1. NbSiB (space group Cmcm, no. 63): r²SCAN, harmonic lowest optical phonon at Γ (negative if imaginary) by r2SCAN 212 cm⁻¹, highest phonon at Γ without the LO shift by r2SCAN 734 cm⁻¹, lowest phonon among the waves that double the cell (negative if imaginary) by r2SCAN 129 cm⁻¹, most imaginary phonon (negative, or 0 if there is none) by r2SCAN 0 cm⁻¹, top of the phonon spectrum by r2SCAN 743 cm⁻¹, mean phonon frequency by r2SCAN 369 cm⁻¹
2. LiCaN (space group Pna21, no. 33), element: Li: r²SCAN, harmonic lowest optical phonon at Γ (negative if imaginary) by r2SCAN 52 cm⁻¹, highest phonon at Γ without the LO shift by r2SCAN 586 cm⁻¹, lowest phonon among the waves that double the cell (negative if imaginary) by r2SCAN 33 cm⁻¹, most imaginary phonon (negative, or 0 if there is none) by r2SCAN 0 cm⁻¹, top of the phonon spectrum by r2SCAN 590 cm⁻¹, mean phonon frequency by r2SCAN 327 cm⁻¹
3. orthorhombic Sc2W3O12: r²SCAN, harmonic lowest optical phonon at Γ (negative if imaginary) by r2SCAN 28 cm⁻¹, highest phonon at Γ without the LO shift by r2SCAN 1031 cm⁻¹, lowest phonon among the waves that double the cell (negative if imaginary) by r2SCAN 17 cm⁻¹, most imaginary phonon (negative, or 0 if there is none) by r2SCAN 0 cm⁻¹, top of the phonon spectrum by r2SCAN 1031 cm⁻¹, mean phonon frequency by r2SCAN 384 cm⁻¹
4. NaLiSrMgF6 (space group P21, no. 4): r²SCAN, harmonic lowest optical phonon at Γ (negative if imaginary) by r2SCAN 75 cm⁻¹, highest phonon at Γ without the LO shift by r2SCAN 534 cm⁻¹, lowest phonon among the waves that double the cell (negative if imaginary) by r2SCAN 51 cm⁻¹, most imaginary phonon (negative, or 0 if there is none) by r2SCAN 0 cm⁻¹, top of the phonon spectrum by r2SCAN 603 cm⁻¹, mean phonon frequency by r2SCAN 264 cm⁻¹
5. KTaO3 (space group Pm-3m, no. 221): r²SCAN, harmonic lowest optical phonon at Γ (negative if imaginary) by r2SCAN -19 cm⁻¹, highest phonon at Γ without the LO shift by r2SCAN 531 cm⁻¹, lowest phonon among the waves that double the cell (negative if imaginary) by r2SCAN 42 cm⁻¹, most imaginary phonon (negative, or 0 if there is none) by r2SCAN -19 cm⁻¹, top of the phonon spectrum by r2SCAN 929 cm⁻¹, frequency of the octahedra's tilt (negative if imaginary) by r2SCAN 159 cm⁻¹; vs experiment: highest zone-centre phonon = 838 cm⁻¹ (cubic perovskite, 295 K, infrared reflectance)
6. CaPrNiAlO6 (space group R3), element: Ni: r²SCAN, harmonic lowest optical phonon at Γ (negative if imaginary) by r2SCAN 67 cm⁻¹, highest phonon at Γ without the LO shift by r2SCAN 752 cm⁻¹, lowest phonon among the waves that double the cell (negative if imaginary) by r2SCAN 84 cm⁻¹, most imaginary phonon (negative, or 0 if there is none) by r2SCAN 0 cm⁻¹, top of the phonon spectrum by r2SCAN 762 cm⁻¹, mean phonon frequency by r2SCAN 365 cm⁻¹
7. Ba2BiF2 (space group I4/mmm, no. 139): r²SCAN+rVV10, harmonic lowest optical phonon at Γ (negative if imaginary) by r2SCAN 66 cm⁻¹, highest phonon at Γ without the LO shift by r2SCAN 261 cm⁻¹, lowest phonon among the waves that double the cell (negative if imaginary) by r2SCAN 40 cm⁻¹, most imaginary phonon (negative, or 0 if there is none) by r2SCAN 0 cm⁻¹, top of the phonon spectrum by r2SCAN 292 cm⁻¹, mean phonon frequency by r2SCAN 142 cm⁻¹
8. LiTl2GaF6 (space group Fm-3m, no. 225), element: Li: r²SCAN, harmonic lowest optical phonon at Γ (negative if imaginary) by r2SCAN 62 cm⁻¹, highest phonon at Γ without the LO shift by r2SCAN 496 cm⁻¹, lowest phonon among the waves that double the cell (negative if imaginary) by r2SCAN 17 cm⁻¹, top of the phonon spectrum by r2SCAN 496 cm⁻¹